* orthorhombic Co3 Fe2 Ni3 in Pmc21, +1.8% shear, axes [001] and [010]: MACE-MPA-0 (machine-learned potential) energy relative to the unstrained cell 0.560 meV/atom, shear stress 0.891 GPa